Simulation summary

## antipolar Pbca ZrO2 (001) slab in vacuum (6 cation layers), indexed with a = 10.1 Å, b = 5.3 Å, c = 5.1 Å, no adsorbates, Y-doped in the first cation layer, 2 Y on Zr sites and 1 O vacancy per 53 Å² cell
one-shot HSE06 on r2SCAN+rVV10 orbitals and geometries results
remark: not checked against measurements; includes a lasting rearrangement of the host
solution energy with chemical potentials set by bixbyite-type Y2O3 and m-ZrO2: -0.220 eV per Y